Computed values

| formula | space group | theory | E_form [eV/atom] |
|---|---|---|---|
| Au2Ni2Zn3 | C2/m | r²SCAN | -0.2 |
| Br6LiPbPu | P-31c | r²SCAN+U | -1.6 |
| Ac2HoRb3Te6 | C2/m | r²SCAN+rVV10 | -1.7 |
| AlHf2Zn3 | Pmm2 | r²SCAN | -0.4 |
| TlGdW2O8 | P-3m1 | r²SCAN | -2.5 |
| CsRuF5 | C2/c | r²SCAN | -2.4 |
| Hf5N4 | I4/m | r²SCAN | -1.7 |
| Ca2Pt4CuSn3 | P-4m2 | r²SCAN | -0.7 |